Computed values

The band of the symmetric Ru-C stretch of CH bonded to two C and Ru (mixed with the skeletal bend at Ru bonded to seven C and O; one mode per cell) at the reacting site after the step O-H* + RuCpEt(CO)2 → O-Ru(C5H5)(CO)2* + C2H6 on α-cristobalite SiO2(101) with a single-silanol density of 4.9 nm⁻² (lateral cell size 1.6 nm²) was studied in rev-vdW-DF2 (remark: the product may have lower forms), where its mean length of the bonds involved in the stretch equals 2.292 angstrom.